Computed values

According to r²SCAN ΔSCF on r²SCAN+rVV10 geometries, an N atom (in C8H19HfN2O2; bonded to 2 C and Hf; one of 2 alike) of the adsorbed product of the step O-Hf(NEtMe)3* + AcOH → O-Hf(NEtMe)2(OAc)* + HNEtMe (earlier: Hf(NEtMe)4 binds at O-H and loses NEtMe as HNEtMe) on α-cristobalite SiO2(101) with 4.9 single silanols per nm² (coverage 0.61 per nm²) (remark: not checked against measurements; the product may have lower forms) has a N 1s core-electron binding energy (CEBE) relative to that of N with 2 C and one Hf as bonded neighbors in the free TEMAH molecule of -0.06 eV, a N 1s initial-state shift vs. N bonded to 2 C and Hf in TEMAHf vapor of 0.40 eV and a final-state contribution to the N 1s core-level shift relative to N bonded to 2 C and Hf in gas-phase Hf(NEtMe)4 of -0.46 eV.